First-principles data

Q: What does r2SCAN on r2SCAN+rVV10 geometries give for a Si atom (in Cl5Si2; bonded to 2 Cl and Si, and to 3 Cu of the surface) of reacted Si2Cl6 (split into Cl5Si2 (on Cu) and Cl (on Cu)) on bare Cu(111) (coverage 1.14 per nm²) (remark: other products may be lower)?
A: The Si Bader charge (ground state) is 1.48 e, the Si Bader charge (core-hole state, incl. hole charge) is 0.48 e and the gain in QTAIM electron population of the adsorbate due to the core hole (exaggerates the charge transfer) is 0.99.